| crystal | symmetry | system | functional | remark | result |
|---|---|---|---|---|---|
| Sn₄CdS₂Te₃ | I4/mmm | - | r2SCAN | - | density of states within about 0.2 eV of the Fermi energy 0.215 states/eV per atom |
| S | I4/mmm | - | r2SCAN | - | density of states within about 0.2 eV of the Fermi energy 0.315 states/eV per atom; average electron speed at the Fermi level 9.129 10⁵ m/s |
| PdCo₃ | P6̄m2 | spin-polarized, FM | WC | - | density of states within about 0.2 eV of the Fermi energy 0.989 states/eV per atom; average electron speed at the Fermi level 2.980 10⁵ m/s; spin polarization P close to the Fermi level -68.15 %; largest local magnetic moment (spin contribution) 1.734 μ_B |
| AgCo₄Ru₃ | Cm | - | PBEsol | - | density of states within about 0.2 eV of the Fermi energy 1.143 states/eV per atom; spin polarization P close to the Fermi level -17.05 %; largest local magnetic moment (spin contribution) 1.634 μ_B |
| Pd₆FeMg | P4/mmm | - | MVS | - | density of states within about 0.2 eV of the Fermi energy 0.797 states/eV per atom; spin polarization P close to the Fermi level -30.64 %; largest local magnetic moment (spin contribution) 3.476 μ_B |
| SnC | P4̄m2 | - | r2SCAN | - | density of states within about 0.2 eV of the Fermi energy 0.342 states/eV per atom |
| Co₂Ru₃ | I4/mmm | uniaxial strain ε = -2.4% along [001] | PBEsol | - | density of states within about 0.2 eV of the Fermi energy 1.327 states/eV per atom; spin polarization P close to the Fermi level -7.97 %; largest local magnetic moment (spin contribution) 1.212 μ_B; E_MCA (positive: easy axis, negative: easy plane) -0.062 meV atom⁻¹; magneto-crystalline anisotropy energy (MAE) per volume (positive values favour an easy axis) -0.822 MJ/m³; local orbital moment on the most magnetic species 0.048 μ_B |
| Ta3Ti3Ir2 | R32 | - | PBEsol | - | density of states within about 0.2 eV of the Fermi energy 0.702 states/eV per atom |
| Ru₃YSi₂ | P6/mmm | -2% isotropic strain within the (101̄0) plane | r2SCAN | doubtful | density of states within about 0.2 eV of the Fermi energy 0.803 states/eV per atom |
| Pt₆CaB₂ | P6/mmm | - | HSE06 | - | density of states within about 0.2 eV of the Fermi energy 0.239 states/eV per atom |
| Zr₃S₄Te₂ | C2/m | - | optB86b-vdW | - | density of states within about 0.2 eV of the Fermi energy 0.173 states/eV per atom |
| cubic perovskite CaNbO3 | Pm-3m | - | r2SCAN | - | density of states within about 0.2 eV of the Fermi energy 0.239 states/eV per atom |
| Zn₂Rh₃ | R3̄m | - | r2SCAN | - | density of states within about 0.2 eV of the Fermi energy 0.975 states/eV per atom |
| IrV | P4/mmm | lattice fixed to that of VCu | LDA | - | density of states within about 0.2 eV of the Fermi energy 1.167 states/eV per atom; average electron speed at the Fermi level 4.833 10⁵ m/s |
| Pd3ZrSSe4 | P3m1 | - | r2SCAN+rVV10 | - | density of states within about 0.2 eV of the Fermi energy 0.577 states/eV per atom |
| Al₄CuRu | C2/m | - | HSE06 | - | density of states within about 0.2 eV of the Fermi energy 0.168 states/eV per atom |